Computed values

## Ca2Cr2N3 (C2/m)
r²SCAN + SOC results
orbital moments (spins along b, Cr): -0.015 μB
orbital moments (spins along [−0.41 0 1], Cr): -0.015 μB

## orthorhombic CaV$_2$O$_4$ (C222$_1$, No. 20)
r²SCAN + SOC results
orbital moments (spins along [1 −3 0], V): -0.023 μB

## double perovskite Ba2MnMoO6 (Fm-3m)
r²SCAN + SOC results
orbital moments (spins along [1 1 −1], Mn): 0.005 μB
orbital moments (spins along [1 −1 0], Mn): 0.005 μB

## tetragonal CoRhIrPt (P4mm, No. 99)
r²SCAN + SOC results
orbital moments (spins along c, Rh): 0.025 μB
orbital moments (spins along c, Ir): 0.015 μB
orbital moments (spins along c, Pt): 0.068 μB
orbital moments (spins along a, Co): 0.088 μB
orbital moments (spins along a, Rh): 0.010 μB

## tetragonal Mg$_2$RhPt$_9$ (P4/mmm, No. 123)
r²SCAN + SOC results
orbital moments (spins along c, Rh): 0.005 μB
orbital moments (spins along a, Rh): 0.039 μB

## orthorhombic Zr$_6$MnFe (Amm2, No. 38)
r²SCAN + SOC results
orbital moments (spins along c, Mn): -0.006 μB
orbital moments (spins along c, Fe): 0.041 μB
orbital moments (spins along b, Mn): -0.003 μB
orbital moments (spins along b, Fe): 0.032 μB

## MnRaN₂ (Cmce, orthorhombic)
r²SCAN + SOC results
orbital moments (spins along c, Mn): -0.004 μB

## tetragonal Ti$_4$Fe$_3$Pt (P4/mmm, No. 123)
r²SCAN + SOC results
orbital moments (spins along c, Ti): -0.028 μB
orbital moments (spins along c, Pt): 0.039 μB
orbital moments (spins along a, Ti): -0.031 μB
orbital moments (spins along a, Pt): 0.047 μB

## orthorhombic V$_6$CrFe$_5$ (Immm, No. 71)
r²SCAN + SOC results
orbital moments (spins along b, Cr): -0.005 μB
orbital moments (spins along c, Cr): -0.006 μB

## tetragonal FeCo$_2$ (P4/mmm, No. 123)
r²SCAN + SOC results
orbital moments (spins along c, Fe): 0.053 μB
orbital moments (spins along a, Fe): 0.054 μB

## tetragonal Co$_6$Ge$_2$C (P4/mmm, No. 123)
r²SCAN + SOC results
orbital moments (spins along c, Ge): -0.002 μB
orbital moments (spins along c, C): 0.006 μB
orbital moments (spins along a, Ge): 0.001 μB
orbital moments (spins along a, C): -0.005 μB

## NiRhCu2 (C2/m)
r²SCAN + SOC results
orbital moments (spins along [−0.69 0 1], Ni): 0.038 μB
orbital moments (spins along [−0.69 0 1], Rh): 0.040 μB
orbital moments (spins along [0.43 0 1], Ni): 0.039 μB
orbital moments (spins along [0.43 0 1], Rh): 0.041 μB

## trigonal TiMo$_3$Fe$_8$ (P3m1, No. 156)
r²SCAN + SOC results
orbital moments (spins along a, Ti): -0.013 μB

## Y2CrGaC (P4/mmm)
r²SCAN + SOC results
orbital moments (spins along c, Cr): -0.015 μB

## cubic K$_2$NaCrH$_6$ (Fm$\bar{3}$m, No. 225)
r²SCAN + SOC results
orbital moments (spins along c, Cr): -0.015 μB
orbital moments (spins along a, Cr): -0.015 μB

## tetragonal TiFe$_2$Pt (P4/mmm, No. 123)
r²SCAN + SOC results
orbital moments (spins along c, Ti): -0.036 μB
orbital moments (spins along c, Fe): 0.061 μB
orbital moments (spins along a, Ti): -0.023 μB
orbital moments (spins along a, Fe): 0.070 μB